Crystal  Symmetry  System  Theory  Remark  Surface energy [J/m²]
monoclinic GaSn<sub>2</sub>CuO<sub>4</sub> (100)  C2/m  film 5.6 angstroms in thickness  HISS  doubtful: it includes the strain energy of another functional's geometry  0.21
hexagonal SnTi<sub>4</sub>PN<sub>2</sub> (11-20)  P-6m2  film 7.8 angstroms in thickness  vdW-DF3-opt2  doubtful: it includes the strain energy of another functional's geometry  2.00
tetragonal GaPdRhBa<sub>2</sub> (100)  P4/nmm  film 8.9 angstroms in thickness  r2SCAN+SOC  doubtful: it includes the strain energy of another functional's geometry  0.72
hexagonal GaPt<sub>2</sub>Y (10-10)  P6<sub>3</sub>/mmc  film 11.3 angstroms in thickness  DFT (PBEsol)  -  1.92
tetragonal Ti<sub>2</sub>CaSrO<sub>6</sub> (100)  I-42m  film 5.4 angstroms in thickness  r2SCAN meta-GGA  -  1.02
trigonal RhLiRb<sub>2</sub>Br<sub>6</sub> (11-20)  P-3m1  film 10.9 angstroms in thickness  SevenNet-l3i5+D3(BJ) (machine-learned potential)  -  0.24
YPo  Fm-3m  (001) surface, 9.4 Å film  DFT (PBEsol)  -  0.37
Ca4Mg5Sc  P4/mmm  (110) surface, 8.0 Å film  DFT (PBEsol)  -  0.71
tetragonal ZnScMg<sub>2</sub> (100)  I4/mmm  film 11.3 angstroms in thickness  MACE-MPA-0 (machine-learned potential)  -  0.97
orthorhombic NaK<sub>2</sub>I<sub>3</sub> (100)  Immm  film 7.2 angstroms in thickness  HSE06 hybrid DFT  -  0.19
RhAgTe4  P2/m  (100) surface, 15.4 Å film  SevenNet-0 (machine-learned potential)  -  0.11
α-uranium trioxide (10-10)  P-3m1  film 16.3 angstroms in thickness  r2SCAN meta-GGA  -  0.73
rhombohedral ZnPt<sub>2</sub>Rh (11-20)  R-3m  film 9.6 angstroms in thickness  HISS  doubtful: it includes the strain energy of another functional's geometry  1.87
tetragonal Zr<sub>4</sub>N<sub>3</sub> (100)  I4/mmm  film 4.5 angstroms in thickness  DFT-LDA  doubtful: it includes the strain energy of another functional's geometry  1.97
RbBS3  P21/c  (001) surface, 11.2 Å film  DFT-LDA  doubtful: it includes the strain energy of another functional's geometry  0.46
cubic CdBa (110)  Pm-3m  film 5.9 angstroms in thickness  HSE06 hybrid DFT  doubtful: it includes the strain energy of another functional's geometry  0.41
TaMnRuGa  F-43m  (110) surface, 4.3 Å film  DFT-LDA  doubtful: it includes the strain energy of another functional's geometry  2.55
tetragonal ZnNi<sub>4</sub> (110)  I4/m  film 11.7 angstroms in thickness  vdW-DF2  doubtful: it includes the strain energy of another functional's geometry  2.00
tetragonal Al<sub>3</sub>In<sub>2</sub>Sb<sub>5</sub> (100)  I-4m2  film 6.7 angstroms in thickness  AM05  doubtful: it includes the strain energy of another functional's geometry  0.55
LaScO3  P-6m2  (11-20) surface, 17.8 Å film  DFT (PBEsol)  -  1.66
tetragonal NaCsPo (100)  P4/nmm  film 10.7 angstroms in thickness  DFT-LDA  -  0.35
tetragonal Ag<sub>3</sub>Ti<sub>2</sub> (100)  P4/nmm  film 5.0 angstroms in thickness  r2SCAN+SOC  doubtful  1.55
monoclinic Zn<sub>2</sub>Pt<sub>2</sub>Ti (001)  C2/m  film 13.3 angstroms in thickness  BEEF-vdW  doubtful: it includes the strain energy of another functional's geometry  1.16
trigonal Y<sub>2</sub>Cu<sub>2</sub>GeSn (11-20)  P3m1  film 6.5 angstroms in thickness  BEEF-vdW  doubtful: it includes the strain energy of another functional's geometry  1.31